Task: estimate the r²SCAN result for H_i in amorphous InGaZnO$_4$ with a low mass density of 5.24 g/cm³ (hydroxyl form, q = -1, O bound to Zn/In at 2.06/2.19 Å, next-closest O to H 2.24 Å away) (remark: a learned potential made the glass; this method's wavenumbers just missed their lab check).
Answer: calculated harmonic O-H stretch frequency 3762 1/cm, O–H bond distance 0.964 Å and Bader charge of H 0.57 e

Task: estimate the transition-state theory on optB88-vdW//r²SCAN+rVV10 result for the reaction Ru(tmm)(CO)3 → Ru(tmm)(CO)2* + CO (Ru(tmm)(CO)3 = tricarbonyl(trimethylenemethane)ruthenium) at a full inhibitor layer of bis(dimethylamino)dimethylsilane (bound by SiMe2(NMe2)2 + H* → SiC4H12N* + C2H7N; 1.7 per nm²), less one molecule per cell, on amorphous HfO2 with 6.7 OH per nm² (1.19 nm² cell, gas at 10 Pa) (remark: not checked against measurements; a spectator ligand has slipped on or left its metal; one patch of a glass that a learned potential made; with estimated vibrations).
Answer: Arrhenius activation energy of the reaction from the adsorbed state at 250 °C 1.72 eV, log10 of the rate constant from the adsorbed state in s⁻¹ at 250 °C -3.4, log10 of the back-reaction rate constant in s⁻¹ at 250 °C 5.4 and log10 of the fraction of impinging molecules that react at 250 °C -10.6

Q: What does r²SCAN+rVV10 give for α-cristobalite SiO2(101) with 4.9 Si-CH3 per nm² (remark: a thin slab's edges, which may be those of its other face)?
A: The VBM vs. vacuum is -7.33 eV.

Q: What does CCSD(T)//ωB97X-D3(BJ) give for the unimolecular decomposition of GeHF$_3$(g) to GeHF$_2$(g) and F(g) (remark: not checked against measurements)?
A: The bond cleavage energy at 0 K is 5.59 eV.

Task: estimate the r²SCAN+rVV10 result for AlCl3 adsorbed on a full inhibitor layer of aniline (bound by aniline → C6H6N* + ½ H2; 1.9 per nm²), less one molecule per cell, on bare Ru(0001) slab (1.57 nm² supercell).
Answer: minimum Cl(molecule)–Ru(surface) distance 2.49 Å, minimum Al(molecule)–Ru(surface) distance 2.46 Å, z-position of the precursor Al relative to the top heavy atom of the undisturbed layer 0.0 Å and net Bader charge on the adsorbed molecule -0.04 e